Relaxed structures from a DFT study of these cases:
- solid Co(C19H29Si) (C19H29Si has SMILES CC1=C(C)C(C[Si]([c-]2cccc2)(C(C)C)C(C)C)=C1C); molecular crystal
- gaseous Co(C19H29Si) (C19H29Si has SMILES CC1=C(C)C(C[Si]([c-]2cccc2)(C(C)C)C(C)C)=C1C)

They can include metastable forms, forms that only their symmetry keeps from distorting, and reference structures, such as a clean host or a free molecule. Many lattices were held, and may come from another functional.

The crystal (Co(C19H29Si)), relaxed in rev-vdW-DF2 with the lattice free:
{"group": "P2_1/c", "cell": {"a": 12.821, "b": 17.312, "c": 8.227, "beta": 103.85}, "sites": [["C", "4e", 0.0299, 0.603, 0.3477], ["C", "4e", 0.0891, 0.6234, 0.2115], ["C", "4e", 0.11, 0.0958, 0.7976], ["C", "4e", 0.1268, 0.1766, 0.7746], ["C", "4e", 0.1322, 0.7065, 0.2371], ["C", "4e", 0.1488, 0.052, 0.674], ["C", "4e", 0.1737, 0.5867, 0.8565], ["C", "4e", 0.1755, 0.1846, 0.6359], ["C", "4e", 0.1885, 0.1088, 0.5739], ["C", "4e", 0.2612, 0.5733, 0.0175], ["C", "4e", 0.3071, 0.5501, 0.4069], ["C", "4e", 0.3129, 0.0993, 0.2082], ["C", "4e", 0.343, 0.6397, 0.0505], ["C", "4e", 0.3501, 0.0928, 0.051], ["C", "4e", 0.3561, 0.0292, 0.935], ["C", "4e", 0.4111, 0.1427, 0.9628], ["C", "4e", 0.4179, 0.0792, 0.8472], ["C", "4e", 0.4613, 0.2203, 0.9965], ["C", "4e", 0.4793, 0.0675, 0.7169], ["Co", "4e", 0.2686, 0.1145, 0.8205], ["H", "4e", 0.0062, 0.0449, 0.1699], ["H", "4e", 0.0298, 0.6201, 0.089], ["H", "4e", 0.0356, 0.1448, 0.1534], ["H", "4e", 0.0696, 0.746, 0.2597], ["H", "4e", 0.0768, 0.0715, 0.8966], ["H", "4e", 0.0841, 0.6054, 0.4742], ["H", "4e", 0.1049, 0.2236, 0.848], ["H", "4e", 0.1179, 0.5374, 0.8276], ["H", "4e", 0.1249, 0.6382, 0.8657], ["H", "4e", 0.1581, 0.7287, 0.1275], ["H", "4e", 0.1991, 0.2384, 0.5864], ["H", "4e", 0.2013, 0.7111, 0.3468], ["H", "4e", 0.2098, 0.5957, 0.7484], ["H", "4e", 0.2259, 0.096, 0.4715], ["H", "4e", 0.2416, 0.0629, 0.2031], ["H", "4e", 0.2673, 0.5629, 0.5094], ["H", "4e", 0.2918, 0.1594, 0.2317], ["H", "4e", 0.3052, 0.5203, 0.9988], ["H", "4e", 0.3082, 0.6939, 0.0842], ["H", "4e", 0.3689, 0.5952, 0.4128], ["H", "4e", 0.3722, 0.6517, 0.9373], ["H", "4e", 0.3762, 0.0805, 0.3179], ["H", "4e", 0.4105, 0.241, 0.5515], ["H", "4e", 0.4136, 0.626, 0.1527], ["H", "4e", 0.4346, 0.558, 0.7256], ["H", "4e", 0.4501, 0.0168, 0.6382], ["H", "4e", 0.4588, 0.7175, 0.4148], ["H", "4e", 0.4724, 0.2473, 0.8805], ["H", "4e", 0.4729, 0.1183, 0.6343], ["Si", "4e", 0.1987, 0.551, 0.2001]]}

A free molecule (19 C, 1 Co, 29 H and 1 Si atoms), relaxed in rev-vdW-DF2:
50
pbc="F F F"
H 0.055 -3.791 1.403
H -0.953 -3.243 0.047
H -1.71 -3.755 1.572
H -1.628 -2.267 3.645
H -0.711 -0.74 3.624
H 0.147 -2.298 3.597
H 3.536 0.02 0.357
H 4.292 -0.219 1.944
H 3.038 1.027 1.742
H 2.941 -2.622 0.46
H 2.097 -3.228 1.903
H 3.76 -2.615 2.035
H -1.842 3.282 -3.448
H -3.263 2.392 -2.853
H -2.454 1.876 -4.353
H -3.681 -0.021 -1.272
H -2.65 -1.289 -0.566
H -3.043 -1.328 -2.299
H 2.15 1.694 -2.481
H 1.088 2.937 -3.187
H 1.436 1.444 -4.092
H 1.821 -0.725 -1.227
H 0.616 -2.016 -1.243
H -1.723 -1.276 1.376
H 2.07 -0.935 2.898
H -2.44 3.394 0.731
H -0.009 4.278 -0.096
H -2.154 0.872 1.628
H 1.776 2.292 0.284
C -0.848 -3.215 1.143
C -0.741 -1.765 3.219
C 3.335 0.011 1.443
C 2.787 -2.451 1.539
C -2.281 2.278 -3.337
C -2.8 -0.657 -1.454
C 1.241 1.851 -3.084
C 0.78 -0.965 -0.943
C -0.786 -1.779 1.682
C 2.267 -1.031 1.812
C -1.509 2.833 0.761
C -0.228 3.298 0.322
C -1.347 1.5 1.256
C 0.721 2.247 0.552
C -1.391 1.389 -2.544
C -1.6 0.168 -1.758
C 0.06 1.2 -2.459
C -0.142 -0.022 -1.668
C 0.041 1.103 1.124
Si 0.601 -0.694 0.951
Co -0.72 1.565 -0.69
